Computed values

At the r²SCAN level, Heusler LuPd2In shows a C_abs/V of a small sphere in water (400–700 nm) of 35 μm²/μm³ and a C_abs/V of a small sphere in water (700–1350 nm) of 3.7 μm²/μm³. According to r²SCAN, orthorhombic Y4InSnN [#63] has an EFG tensor eigenvalue Vzz for N of 3.38 ×10²¹ V/m², a nitrogen electric field gradient (EFG) asymmetry parameter of 0.01, a magnitude of CQ(N) of 1.67 MHz and a frequency of the uppermost N NQR line of 1.25 MHz.